First-principles data

Calculations on a film, in (111) orientation, of ZnLi (t ≈ 14 Å, outermost Li atoms replaced with Pd) with r²SCAN yield a workfunction of 4.62 eV.

Calculations on a two-dimensional crystal of ordered ZrSnS<sub>2</sub>Te<sub>0.5</sub>Se<sub>1.5</sub> with PBEsol (remark: doubtful) yield a workfunction of 5.76 eV.

With r2SCAN+rVV10, we obtain for a tetragonal lanthanum nickel borocarbide(100) slab (I4/mmm) (film thickness 3.8 Å) a workfunction of 3.91 eV.

Calculations on a cubic nickel disilicide(111) slab (Fm-3m) (film thickness 6.2 Å) with PBE yield a workfunction of 4.51 eV. As measured, NiSi2 (Fm-3m) has a work function of 5.03 eV.

With SCAN, we obtain for a (111) film of Rh (about 9 Å thick, with Cu for the outermost Rh) a workfunction of 4.72 eV.

With PBEsol, we obtain for an alpha′-InAg<sub>3</sub>(111) slab (Pm-3m) (film thickness 7.2 Å) a workfunction of 4.54 eV.

With PBE+D3(BJ), we obtain for bromine at the selenium position (Br<sub>Se</sub>) in a sheet of ordered AlSe<sub>0.5</sub>S<sub>0.5</sub> (1 of 9 replaced) (remark: doubtful) a workfunction of 3.97 eV.

Calculations on a cubic AlAgLi<sub>2</sub>(110) slab (F-43m) (film thickness 11.0 Å) with PBE+D4 yield a workfunction of 3.80 eV.

Calculations on the (100) surface of gamma-TiCu (P4/nmm) (10.9 Å film) with PW91 yield a workfunction of 3.02 eV.

Calculations on the (100) surface of Zr5CN4 (C2/m) (14.0 Å film) with PBEsol yield a workfunction of 3.73 eV.

Calculations on a hexagonal Ni<sub>2</sub>AsBi(11-20) slab (P-6m2) (film thickness 3.8 Å) with PBEsol yield a workfunction of 4.15 eV.

Calculations on a monoclinic WTiGe<sub>2</sub>Si<sub>2</sub>(100) slab (C2) (film thickness 8.3 Å) with PBE yield a workfunction of 4.39 eV.

With LDA, we obtain for a sheet of Mo3Se4 (R-3m) (1 layer) a workfunction of 4.97 eV.

Calculations on selenium at the sulfur position (Se<sub>S</sub>) (next to 2 Hf and 2 Te) in a sheet of ordered HfTe<sub>1.5</sub>S<sub>1.5</sub> (Se doping level: 16.7%) with PBE (remark: doubtful) yield a workfunction of 4.76 eV.

With PBEsol, we obtain for a tetragonal InPd<sub>2</sub>Lu<sub>2</sub>(100) slab (P4/mbm) (film thickness 7.5 Å) a workfunction of 3.46 eV.

With PBE, we obtain for a trigonal Al<sub>2</sub>CaGe<sub>2</sub>(11-20) slab (P-3m1) (film thickness 6.3 Å) a workfunction of 4.05 eV.

Calculations on a hexagonal tungsten mononitride(10-10) slab (P6<sub>3</sub>mc) (film thickness 7.6 Å) with LDA yield a workfunction of 4.40 eV. In experiments on WN (phase not stated), the work function is 5 eV.

With r²SCAN, we obtain for the (11-20) surface of TaNbC2 (R-3m) (6.3 Å film) a workfunction of 4.04 eV.

With PBEsol, we obtain for a copper(110) slab (film thickness 8.8 Å) a workfunction of 4.45 eV. Experiment gives the (110) surface of Cu (Fm-3m) a work function of 4.5 eV (single crystal, (110) face, angle-resolved photoemission).

Calculations on an orthorhombic Pd<sub>2</sub>CoTi<sub>3</sub>Ge<sub>3</sub>(010) slab (Amm2) (film thickness 5.7 Å) with PBE yield a workfunction of 3.93 eV.

With r2SCAN+SOC, we obtain for a film, in (010) orientation, of NiPtGe<sub>2</sub> (film thickness ~11 Å, plane indexed on the ordered lattice, Al replacing the outermost Ge atoms) a workfunction of 4.36 eV.

With LDA, we obtain for bismuth at the selenium position (Bi<sub>Se</sub>) in a sheet of Sb<sub>2</sub>SeTe<sub>2</sub> (in-plane ε<sub>xx</sub> = ε<sub>yy</sub> = +1.2%, 1/7 substitution) a workfunction of 4.91 eV.

Calculations on chlorine at the selenium position (Cl<sub>Se</sub>) (next to 1 Hf and 2 Ta) in a sheet of TaHfSe<sub>4</sub> (-3% in-plane biaxial strain, 12.5% Cl doping) with PBE (remark: doubtful) yield a workfunction of 4.93 eV.

With LDA, we obtain for a two-dimensional crystal of tetragonal SnCuO<sub>2</sub> (P4mm) (3 layers thick) (remark: doubtful) a workfunction of 5.55 eV.